Fm$\bar{3}$m BaF$_2$ (111) grown on P$\bar{3}$m1 Pr$_2$O$_3$ (0001) by r²SCAN+rVV10 => interface separation energy 0.651 J m-2, shortest nearest-neighbor distance across the interface 2.46 Å, interface dipole potential step ΔV -1.40 eV